1. CoMnNi2Pd2 in P2/m: PBEsol average distance from the Pd site to its 12 nearest neighbors 2.609 angstrom
2. Co2Fe3Ni6Pd in Pm: PBEsol average distance from the Pd site to its 12 nearest neighbors 2.537 angstrom
3. Cu4PdSn in C2: r2SCAN average distance from the Pd site to its 12 nearest neighbors 2.688 angstrom
4. CoFeNiPd in P2/m: PBEsol average distance from the Pd site to its 12 nearest neighbors 2.560 angstrom
5. CoPdFe6Pt2Ni6 in Cm: PBEsol average distance from the Pd site to its 12 nearest neighbors 2.588 angstrom